| crystal | space group | theory | bulk modulus [GPa] |
|---|---|---|---|
| monoclinic N4O4Ti6Tl | P2_1/m, no. 11 | r²SCAN | 120 |
| trigonal CN2O2Pr2 | P-3m1, no. 164 | r²SCAN | 113 |
| tetragonal Al18AsN17 | I-42d, no. 122 | r²SCAN | 196 |
| K2S2 | P-62m | r2SCAN+rVV10 | 22 |
| hexagonal Co3GeTa2 | P6_3/mmc, no. 194 | r²SCAN | 220 |
| triclinic MgO12W4 | P1, no. 1 | r2SCAN+U | 108 |
| triclinic CuMo7O48Ta16 | P1, no. 1 | r2SCAN+U | 173 |
| BiCu2O4 | I41/a | r2SCAN+U+rVV10 | 160 |
| hexagonal P7Pd9Sr2Y3 | P-6, no. 174 | r2SCAN+rVV10 | 129 |
| 2H-VS2 | P63/mmc | r²SCAN | 36 |
| tetragonal CoMn4Pb2 | I4/mcm, no. 140 | r²SCAN | 57 |
| cubic Li7N8Zn8 | F-43m, no. 216 | r²SCAN | 129 |